Simulation summary

Zn2Th5As2N6 in P-3m1 by r2SCAN meta-GGA -> net magnetic moment μ 0.00 μ_B/atom
CrB-type HfNi by r2SCAN meta-GGA -> net magnetic moment μ 0.00 μ_B/atom